Simulation summary

formula	space group	case	functional	IP [eV]
Sc2TiS5	C2	(100)-oriented surface	r2SCAN meta-GGA	6.2